First-principles data

Calculations on a freestanding 0.75-nm-thick (110)-oriented thin film of cubic CoSi2 [Fm-3m, #225] (4 atomic planes, ordered array of 5 O adatoms per nm² on the upper surface, at 300 K, current flow in the [001] direction) with r2SCAN meta-GGA (remark: not checked against measurements) yield a ballistic Landauer conductance per width of 5.50 G₀/nm, an area-normalized ballistic conductance of 0.567 ×10¹⁵ S/m², a ballistic conductance per unit area normalised by its bulk value of 0.716, a relative conductivity σ/σ_bulk (constant-τ approximation, same τ for both) of 0.342 and a ballistic conductance ratio G/G_clean (same crystallographic direction) of 0.859.
With r2SCAN meta-GGA, we obtain for a freestanding 1.18-nm-thick (111)-oriented thin film of cubic Al3Sc [Pm-3m, #221] (5 atomic planes, ordered array of 3.5 H adatoms per nm² on the upper surface, at 300 K, current flow in the [10-1] direction) (remark: not checked against measurements) a ballistic Landauer conductance per width of 4.97 G₀/nm, an area-normalized ballistic conductance of 0.327 ×10¹⁵ S/m², a ballistic conductance per unit area normalised by its bulk value of 0.572, a relative conductivity σ/σ_bulk (constant-τ approximation, same τ for both) of 0.307 and a ballistic conductance ratio G/G_clean (same crystallographic direction) of 0.961.